First-principles data

- KLiCdO2 (space group No. 12): r2SCAN B0 55 GPa
- CaAuP (space group No. 194): r2SCAN B0 78 GPa